Calculated properties

With CCSD(T)//ωB97X-D3(BJ), we obtain for dissociative electron attachment to gas-phase RuH<sub>4</sub> yielding H⁻ and RuH<sub>3</sub> (remark: not checked against measurements) a 0 K thermochemical limit for the reaction of 2.26 eV.
With GGA-PBEsol, we obtain for wurtzite Al0.75Sc0.25N with Zr on 6.25% of the cation sites and compensating vacancies on 2.08% of the cation sites ((0001) film at 0% biaxial strain, one quasi-random Al32Sc12Zr3N48 cell) (remark: not checked against measurements) a κ<sub>⊥</sub> (static, perpendicular to c, fixed strain) of 10.22 and a clamped static relative permittivity along the c axis of 16.32.
Calculations on gaseous AsCl2Br (name: bromodichloroarsine) with PBE0-D3(BJ)//ωB97X-D3(BJ) yield an ionisation energy (vertical) of 10.34 eV.
With PBE0-D3(BJ)//ωB97X-D3(BJ), we obtain for CHF<sub>2</sub>CF<sub>2</sub> → C<sub>2</sub>HF<sub>3</sub> + F (gas phase) (parent molecule: 1,1,2,2-tetrafluoroethyl radical) (remark: not checked against measurements) a bond cleavage energy at 0 K of 2.61 eV.
With ωB97M-V/SMD//B3LYP-D4, we obtain for the intermediate in the aqueous oxidation of the Si-Si bond of Si(SiH3)(OH)2-SiH3 (a cluster model of silicon) by HO2⁻ (3 further explicit waters, etchant at 1 mol/L, multistep oxidation; at this point: adduct) a Wiberg bond index (WBI) for the Si-Si bond to the departing group of 0.88, an IAO atomic charge at the Si centre of 1.13 e and a q<sub>IAO</sub>(leaving Si) of 0.27 e.
With DD-r2SCAN, we obtain for C on O's site next to Ti on Hf's site in monoclinic HfO2 (P21/c) (in its lowest form at each charge) (remark: not checked against measurements) a P<sub>min</sub> (q = +4, E<sub>F</sub> at VBM), lowest principal value of the elastic dipole tensor P<sub>ij</sub> (P > 0 for expansion) of -3.2 eV, a middle eigenvalue of the elastic dipole tensor, charge state +4, E<sub>F</sub> at the valence band maximum (positive for lattice expansion) of 4.3 eV and an elastic dipole tensor, max. principal value (q = +4, E<sub>F</sub> at VBM, > 0 for expansion) of 10.6 eV.
With ωB97X-D3(BJ), we obtain for gaseous SI2 (name: sulfur diiodide) a S–I distance (center to ligand) of 2.354 Å and a θ(I–S–I) of 103 degrees.
With r2SCAN+rVV10, we obtain for Mo4 cluster adsorbed on clean AlN(10-10) (best structure from the search, no reaction with the substrate) (remark: this method missed its lab check; the flat form isn't level) an energy gain per atom on clustering of isolated adatoms (positive if clustering is favourable) of 1.55 eV, a dissociation energy for loss of one atom as an isolated adatom of 2.12 eV, an energy per metal atom referenced to the bulk phase of the metal of 2.25 eV, a binding energy per atom relative to free atoms (positive = bound) of 3.74 eV and a reaction energy for dissociation into adsorbed fragments of 2 and 2 atoms of 1.65 eV.
Calculations on an O atom (bonded to 2 In and 1 Zn; 2.77 Å from the defect) at an O vacancy holding two H (charge +2; as one H on metal and a hydroxyl; the missing O was bonded to 4 In; nearest metals In at 2.0 Å, In at 2.1 Å, In at 2.4 Å, In at 2.6 Å and In at 3.5 Å) in amorphous In-Zn oxide (In:Zn = 1:1) with r²SCAN (remark: not checked against measurements; a learned potential made the glass; without the cell's charged background, about 0.2 eV higher per unit of positive charge; with the core hole its sign may differ) yield an O 1s binding energy shift without final-state effects, relative to the O average in the defect-free film of -0.21 eV and an initial-state oxygen 1s core-electron binding energy minus that of the same atom without the defect of 0.15 eV.
With rev-vdW-DF2 on r2SCAN+rVV10 geometries, we obtain for one V atom on free-standing monolayer InSe with one Se vacancy in the upper face (remark: not checked against measurements; leaving the opening costs more) a ΔE‡ for passage through the sheet from the most stable site of 1.54 eV.
With PBE0-D3(BJ) on r2SCAN+rVV10 geometries, we obtain for the reaction Si-CH3 + NH3 → Si-NH2 + CH4 of one molecule with one Si-CH3 bond in porous OSG (SiCOH) network of composition Si<sub>27</sub>C<sub>18</sub>O<sub>45</sub>H<sub>54</sub> with three Si atoms for every two methyl groups (arithmetic mean across 3 typical bonds) (remark: the same calculation in r2SCAN+rVV10 missed its lab check on reaction energies; the glass is a bond-switching model) an E(reacted glass) + E(gas-phase by-product) − E(pristine glass) − E(gas-phase reactant) of -0.61 eV.
With PBE0-D3(BJ)/SMD//B3LYP-D4, we obtain for the aqueous reaction CH3C(O)OOH + Si(SiH3)2(OSiH3)2 → CH3COOH + Si(SiH3)(OSiH3)3 (undissociated molecules at 1 mol/L in pure water, no explicit solvent) (remark: checked against only a few measurements) a Δ<sub>r</sub>G(25 °C) of -522.8 kJ/mol.